formula & symmetry & theory & remark & result \\
\hline
Ba2AgO3 & Immm & r2SCAN & - & O2 release energy 2.45 eV per molecule; first-stage gravimetric O2 release capacity 3.7 % \\
Ba3SrBi2O9 & P-3m1 & r2SCAN & the crystal is unstable & O2 release energy 1.55 eV per molecule \\